Calculations on LaNiRhGa [R3m] with r²SCAN yield a volume-normalized absorption cross section of a small nanosphere in water (400–700 nm) of 16 μm²/μm³ and a volume-normalized absorption cross section of a small nanosphere in water (700–1350 nm) of 5.7 μm²/μm³.
With r²SCAN, we obtain for HfNiRhIr [Pmmm] an interband part of Im ε(ω) at a photon energy of 3 eV of 26 and an interband part of Im ε(ω) at a photon energy of 5 eV of 10.
Calculations on Y6SnSb2Te3 [C2/m] with r2SCAN+rVV10 yield a formation enthalpy of -1.46 eV/atom.
With r²SCAN, we obtain for SrGeTeO6 [P-31c] an average Bader volume of Sr of 17.6 Å3, an average Bader volume of Ge of 6.1 Å3, an average Bader volume of Te of 8.6 Å3 and an average Bader volume of O of 14.9 Å3.
Calculations on ZrCu3Zn9 [C2/m] with r²SCAN yield an elastic tensor component C44 of 94.7 GPa, an elastic tensor component C55 of 58.6 GPa, an elastic tensor component C66 of 58.9 GPa, an elastic tensor component C15 of 1.7 GPa, an elastic tensor component C25 of -1.3 GPa and an elastic tensor component C35 of -0.4 GPa.
Calculations on Ca3Pt2Zn [Pnma] with r²SCAN yield a first-neighbor distance r(Pt–Zn) of 2.51 Å, a first-neighbor distance r(Ca–Pt) of 3.00 Å and a first-neighbor distance r(Ca–Zn) of 3.01 Å.
With r²SCAN, we obtain for Y2ScCu3Ga4 [P-4m2] an Y 4d projected DOS at the Fermi level (states/eV per Y atom) of 0.64, a Sc 3d projected DOS at the Fermi level (states/eV per Sc atom) of 0.99, a Cu 3d projected DOS at the Fermi level (states/eV per Cu atom) of 0.13, a Ga 4s projected DOS at the Fermi level (states/eV per Ga atom) of 0.025 and a Ga 4p projected DOS at the Fermi level (states/eV per Ga atom) of 0.45.
With r²SCAN, we obtain for Pd6Cu5Sb [Cmmm] an interband part of Im ε(ω) at a photon energy of 0.5 eV of 70, an interband part of Im ε(ω) at a photon energy of 0.75 eV of 44, an interband part of Im ε(ω) at a photon energy of 1 eV of 30, an interband part of Im ε(ω) at a photon energy of 1.25 eV of 28, an interband part of Im ε(ω) at a photon energy of 1.5 eV of 23 and an interband part of Im ε(ω) at a photon energy of 2 eV of 18.
Calculations on La3CBi [Cmmm] with r2SCAN+rVV10 yield a total magnetic moment per atom of 0.09 μB/atom.
With r²SCAN, we obtain for ScHfBi [I4/mmm] a bulk modulus B of 85 GPa.
With r²SCAN, we obtain for ordered Na0.5Li0.5F [R-3m] a 2p orbital population per F atom (occupied states) of 5.8 and an occupied F 2p band centre relative to the VBM of -0.84 eV.
Calculations on CdAuO2 [P-1] with r²SCAN yield a mean atomic volume of 14.4 Å^3/atom.
Calculations on Li4IrTcO6 [C2] with r²SCAN yield an effective mass of electrons at an angle of 6° to [101] of 4.4 mₑ, an effective mass of electrons at an angle of 6° to [10−1] of 8.8 mₑ and an electron effective mass along b of 14 mₑ.
Calculations on CdGaWO5 [C2/c] with r2SCAN+U yield a size of the spin moment per tungsten atom with spin-orbit interaction included of 0.43 Bohr magnetons and a total spin magnetic moment with spin-orbit coupling of 0.97 μB per formula unit.
Calculations on FeNi [C2/m] with r²SCAN yield a first-neighbor distance r(Fe–Ni) of 2.46 Å.
Calculations on C24H12B2N4O4 [P-1] with r2SCAN+rVV10 yield an electron density-of-states effective mass of 5.9 mₑ, a CB effective density of states at 300 K of 3.6e+20 cm^-3, a spacing of the two lowest CBs of 2.75 eV, an effective mass of holes of 14 mₑ, a valence band DOS mass of 12 mₑ and an effective density of states in the valence band at 300 K of 1.1e+21 cm^-3.
With r²SCAN, we obtain for Mg12In3Bi [P4/mmm] a plasma energy ħω_p of 6.50 eV, an RMS Fermi velocity of 9.73 ×10⁵ m/s, a bulk resistivity × electron mean free path of 11.9 ×10⁻¹⁶ Ω m², a minimum unscreened plasma frequency of 5.62 eV, a largest principal value of ω_p of 6.90 eV and a ρλ product along the best axis of 10.7 ×10⁻¹⁶ Ω m².
With r²SCAN, we obtain for CaY2Ir9 [R-3m] a width of the photon-energy range with hyperbolic dispersion of 0.00 eV and a ⟨ε_2^inter⟩ (800–2500 nm) of 57.
With r²SCAN, we obtain for Cs3VO(CO3)(O2)2 [Cm] a 2p orbital population per O atom (occupied states) of 4.6 and an occupied O 2p band centre relative to the VBM of -3.48 eV.
With r²SCAN, we obtain for Sc2OsPt [Fm-3m] a mean atomic volume of 16.9 Å^3/atom.
With r2SCAN+rVV10, we obtain for C10H15NO [P2_1] a formation enthalpy of -0.08 eV/atom.
With r2SCAN + SOC, we obtain for AuCl2 [P-1] a VB spin splitting of 0.00 meV, a valence-band spin-splitting constant of 0.00 eV Å, a conduction-band spin splitting of 0.00 meV and a CB spin-splitting coefficient α of 0.00 eV Å.
With r²SCAN, we obtain for TiInBi [Ima2] a ρλ along the worst axis of 28.0 ×10⁻¹⁶ Ω m².
Calculations on In3I2Cl [I4/mmm] with r2SCAN+rVV10 yield a m_h (∥ ab) of 0.24 mₑ and a m_h* (∥ c) of 1.0 mₑ.
Calculations on Na4Sc3NpS8 [R-3m] with HSE06 yield a calculated band gap E_g of 1.42 eV.
Calculations on SrSe2 [I4/mcm] with r2SCAN+rVV10 yield an average Bader volume of Sr of 19.0 Å3 and an average Bader volume of Se of 31.5 Å3.
Calculations on PZT 60/40 [Cmm2] with HSE06 yield a calculated minimum vertical gap between the valence and conduction bands of 4.00 eV, a calculated band-gap energy (incl. SOC) of 3.11 eV and a calculated smallest direct gap including spin–orbit coupling (SOC) of 3.73 eV.
Calculations on bcc metallic silver with r²SCAN yield a reflectance at 450 nm of 95 %, a reflectance at 550 nm of 97 %, a reflectance at 633 nm of 97 % and a reflectance at 650 nm of 97 %.
With r²SCAN, we obtain for Sc2PdPt9 [P4/mmm] an average net Bader charge per Sc atom of 1.72 e, an average net Bader charge per Pd atom of 0.15 e and an average net Bader charge per Pt atom of -0.40 e.
Calculations on Ca2GaSi [Amm2] with r²SCAN yield a reflectance at 450 nm of 41 %, a reflectance at 550 nm of 47 %, a reflectance at 633 nm of 50 % and a reflectance at 650 nm of 49 %.
With r²SCAN, we obtain for YAgGa2 [Cmcm] a shortest Ga–Ga distance of 2.53 Å, a first-neighbor distance r(Ag–Ga) of 2.75 Å and a first-neighbor distance r(Y–Ga) of 3.02 Å.
With r²SCAN, we obtain for Ca2Ir5InB2 [P4/mbm] a ρλ along the worst axis of 21.2 ×10⁻¹⁶ Ω m².